DFT results

With r2SCAN, we obtain for triclinic Bi₂Al₄Se₇ (P1̄) (spin polarisation off) a density of 4.73 g/cm³ and a cohesive energy of 3.52 eV/atom. Calculations on orthorhombic lithium calcium silicate (Pmn2₁) with r2SCAN+rVV10 yield a density of 2.87 g/cm³, an energy above competing phases of 14 meV/atom and a cohesive energy of 5.64 eV/atom. Calculations on AgZn16Si15O48 (P1) with r2SCAN yield a density of 4.38 g/cm³. With r2SCAN, we obtain for orthorhombic Cr₃B₄ (Immm) a density of 5.77 g/cm³, an energy above competing phases of 11 meV/atom, a cohesive energy of 5.41 eV/atom and a states at Fermi level of 0.44 per eV per atom. As measured, it has a density of 5.76 g/cm³ (theoretical density). With r2SCAN+U, we obtain for Li4MnW3O12 (P1) a density of 6.62 g/cm³ and an energy above competing phases of 32 meV/atom. With r2SCAN+rVV10, we obtain for Ag2HgSnTe4 (I-42m) a density of 6.51 g/cm³, an energy above competing phases of 20 meV/atom and a cohesive energy of 2.71 eV/atom. With r2SCAN+D4, we obtain for orthorhombic BiAsS₃ (Pnma) a density of 5.27 g/cm³ and an energy above competing phases of 51 meV/atom. With r2SCAN+rVV10, we obtain for hexagonal SrBe₃O₄ (P6̄2c) a density of 3.67 g/cm³, an energy above competing phases of -6 meV/atom and a cohesive energy of 6.14 eV/atom. Calculations on hexagonal Ta₃GaC₂ (P6₃/mmc) with r2SCAN yield a density of 13.44 g/cm³, an energy above competing phases of -7 meV/atom, a cohesive energy of 7.63 eV/atom and a states at Fermi level of 0.08 per eV per atom. Calculations on ErNbSi (P4/nmm) with r2SCAN yield a density of 7.86 g/cm³, an energy above competing phases of -35 meV/atom and a states at Fermi level of 0.38 per eV per atom. Calculations on monoclinic CaVSiO₅ (P2₁/c) with r2SCAN+U yield a density of 3.66 g/cm³ and an energy above competing phases of -7 meV/atom. With r2SCAN, we obtain for rhombohedral Sr₄RuO₆ (R3̄c) a density of 5.59 g/cm³, an energy above competing phases of -2 meV/atom and a cohesive energy of 5.36 eV/atom. With r2SCAN, we obtain for monoclinic Li₂In₂SiS₆ (Cc) a density of 3.13 g/cm³, an energy above competing phases of -9 meV/atom and a cohesive energy of 3.79 eV/atom. In experiments on Li2In2SiS6 (Cc), the density is 3.203 g/cm³ (monoclinic, calculated from X-ray cell). Calculations on HgCd4Ga2Se8 (I-4m2) with r2SCAN+rVV10 yield a density of 5.84 g/cm³, an energy above competing phases of 27 meV/atom and a cohesive energy of 2.89 eV/atom. Calculations on Ca7Ce8Re8GaH48 (Imm2) with r2SCAN+U yield a density of 6.28 g/cm³. With r2SCAN+rVV10, we obtain for orthorhombic KBa₂O (Cmme) a density of 2.51 g/cm³, an energy above competing phases of 23 meV/atom, a cohesive energy of 3.45 eV/atom and a states at Fermi level of 0.67 per eV per atom. With r2SCAN, we obtain for tetragonal Dy₃Fe₂B₂N₃ (I4/mmm) (spin polarisation off) a density of 9.25 g/cm³ and a states at Fermi level of 0.348 per eV per atom. With r2SCAN, we obtain for monoclinic CaAg₃In₂ (C2/m) a density of 7.47 g/cm³, an energy above competing phases of 35 meV/atom, a cohesive energy of 2.84 eV/atom and a states at Fermi level of 0.35 per eV per atom. Calculations on Mg3WO6 (P21/c) with r2SCAN+rVV10 yield a density of 5.79 g/cm³, an energy above competing phases of 61 meV/atom and a cohesive energy of 5.86 eV/atom. Calculations on triclinic cadmium orthoborate (P1̄) with r2SCAN+rVV10 yield a density of 5.69 g/cm³, an energy above competing phases of 9 meV/atom and a cohesive energy of 5.01 eV/atom. With r2SCAN, we obtain for orthorhombic CdBeS₂ (Pna2₁) a density of 4.03 g/cm³, an energy above competing phases of 31 meV/atom and a cohesive energy of 3.68 eV/atom. With r2SCAN, we obtain for orthorhombic Rb₂Sn₃O₇ (Pnma) a density of 5.97 g/cm³, an energy above competing phases of -38 meV/atom and a cohesive energy of 4.45 eV/atom. With r2SCAN, we obtain for Al5As3Se3 (Pmm2) a density of 3.74 g/cm³, an energy above competing phases of 6 meV/atom and a cohesive energy of 3.90 eV/atom. Calculations on monoclinic Sc₂RuSi₂ (C2/m) with PBEsol yield a density of 4.89 g/cm³, an energy above competing phases of 13 meV/atom and a states at Fermi level of 0.65 per eV per atom. With r2SCAN+rVV10, we obtain for rhombohedral Sr₃Lu₄O₉ (R3̄) a density of 7.54 g/cm³, an energy above competing phases of 88 meV/atom and a cohesive energy of 6.65 eV/atom. Calculations on tetragonal SrNiN (P4₂/mmc) with r2SCAN yield a density of 5.36 g/cm³ and a cohesive energy of 4.38 eV/atom. Calculations on tetragonal HoTi₂Al₄ (I4/mmm) with r2SCAN yield a density of 4.79 g/cm³, an energy above competing phases of 27 meV/atom and a states at Fermi level of 0.61 per eV per atom. Calculations on orthorhombic Nb₃W₂B₆ (Cmmm) with r2SCAN yield a density of 10.34 g/cm³, an energy above competing phases of 4 meV/atom, a cohesive energy of 7.23 eV/atom and a states at Fermi level of 0.35 per eV per atom. Calculations on triclinic PbMg₄Fe₃P₁₆O₄₈ (P1̄) with r2SCAN+U yield a density of 3.21 g/cm³ and an energy above competing phases of 23 meV/atom. With r2SCAN+rVV10, we obtain for trigonal YTiSbO₆ (P312) a density of 5.28 g/cm³, an energy above competing phases of 27 meV/atom and a cohesive energy of 6.14 eV/atom. Calculations on orthorhombic HoPtGe (Pnma) with r2SCAN yield a density of 12.57 g/cm³, an energy above competing phases of 6 meV/atom and a states at Fermi level of 0.38 per eV per atom. Calculations on monoclinic barium gallate (P2₁) with r2SCAN yield a density of 5.12 g/cm³, an energy above competing phases of 7 meV/atom and a cohesive energy of 5.17 eV/atom.